Zn3Se2S (space group #9) by derived from AMSET without the carriers' screening of phonons (r2SCAN's bands fitted to HSE06's, with spin-orbit coupling), and from the phonons' Boltzmann equation (r2SCAN) → peak n-type ZT at 900 K with the lattice thermal conductivity scaled from 300 K 0.105
NaPt2Se3 (space group #186) by derived from AMSET without the carriers' screening of phonons (r2SCAN's bands fitted to HSE06's, with spin-orbit coupling), and from the phonons' Boltzmann equation (r2SCAN+rVV10) → peak n-type ZT at 900 K with the lattice thermal conductivity scaled from 300 K 1.519
ScGaO3 (space group #62) by derived from AMSET without the carriers' screening of phonons (r2SCAN's bands fitted to HSE06's, with spin-orbit coupling), and from the phonons' Boltzmann equation (r2SCAN) → peak n-type ZT at 900 K with the lattice thermal conductivity scaled from 300 K 0.0666
La3CuSnSe7 (space group #173) by derived from AMSET without the carriers' screening of phonons (r2SCAN's bands fitted to HSE06's, with spin-orbit coupling), and from the phonons' Boltzmann equation (r2SCAN+rVV10) → peak n-type ZT at 900 K with the lattice thermal conductivity scaled from 300 K 0.58
CaV2O6 (calcium metavanadate) (space group #60) by derived from AMSET without the carriers' screening of phonons (r2SCAN's bands fitted to HSE06's, with spin-orbit coupling), and from the phonons' Boltzmann equation (r2SCAN) → peak n-type ZT at 900 K with the lattice thermal conductivity scaled from 300 K 0.0869
InGeO3 (space group #162) by derived from AMSET without the carriers' screening of phonons (r2SCAN's bands fitted to HSE06's, with spin-orbit coupling), and from the phonons' Boltzmann equation (r2SCAN) → peak n-type ZT at 900 K with the lattice thermal conductivity scaled from 300 K 0.0369
tetragonal LaVO4 (space group I41/amd) by derived from AMSET without the carriers' screening of phonons (r2SCAN's bands fitted to HSE06's, with spin-orbit coupling), and from the phonons' Boltzmann equation (r2SCAN) → peak n-type ZT at 900 K with the lattice thermal conductivity scaled from 300 K 0.0674
Cd2TeS (space group #160) by derived from AMSET without the carriers' screening of phonons (r2SCAN's bands fitted to HSE06's, with spin-orbit coupling), and from the phonons' Boltzmann equation (r2SCAN+rVV10) → peak n-type ZT at 900 K with the lattice thermal conductivity scaled from 300 K 0.408
MgZn3Se4 (space group #121) by derived from AMSET without the carriers' screening of phonons (r2SCAN's bands fitted to HSE06's, with spin-orbit coupling), and from the phonons' Boltzmann equation (r2SCAN) → peak n-type ZT at 900 K with the lattice thermal conductivity scaled from 300 K 0.109
MgCd2ZnSe4 (space group I-4) by derived from AMSET without the carriers' screening of phonons (r2SCAN's bands fitted to HSE06's, with spin-orbit coupling), and from the phonons' Boltzmann equation (r2SCAN+rVV10) → peak n-type ZT at 900 K with the lattice thermal conductivity scaled from 300 K 0.245
AgZn2InS4 (space group #121) by derived from AMSET without the carriers' screening of phonons (r2SCAN's bands fitted to HSE06's, with spin-orbit coupling), and from the phonons' Boltzmann equation (r2SCAN) → peak n-type ZT at 900 K with the lattice thermal conductivity scaled from 300 K 0.364
cubic distrontium silicide, temperature: 300 by derived from AMSET without the carriers' screening of phonons (r2SCAN's bands fitted to HSE06's, with spin-orbit coupling), and from the phonons' Boltzmann equation (r2SCAN) → peak n-type ZT at 900 K with the lattice thermal conductivity scaled from 300 K 0.451
LaBiO4 (space group C2/c) by derived from AMSET without the carriers' screening of phonons (r2SCAN's bands fitted to HSE06's, with spin-orbit coupling), and from the phonons' Boltzmann equation (r2SCAN) → peak n-type ZT at 900 K with the lattice thermal conductivity scaled from 300 K 0.119
ScInS3 (space group #36) by derived from AMSET without the carriers' screening of phonons (r2SCAN's bands fitted to HSE06's, with spin-orbit coupling), and from the phonons' Boltzmann equation (r2SCAN+rVV10) → peak n-type ZT at 900 K with the lattice thermal conductivity scaled from 300 K 0.51
YSc2N3 (space group #164) by derived from AMSET without the carriers' screening of phonons (r2SCAN's bands fitted to HSE06's, with spin-orbit coupling), and from the phonons' Boltzmann equation (r2SCAN) → peak n-type ZT at 900 K with the lattice thermal conductivity scaled from 300 K 0.303
CaFe2O4-type strontium indate by derived from AMSET without the carriers' screening of phonons (r2SCAN's bands fitted to HSE06's, with spin-orbit coupling), and from the phonons' Boltzmann equation (r2SCAN) → peak n-type ZT at 900 K with the lattice thermal conductivity scaled from 300 K 0.082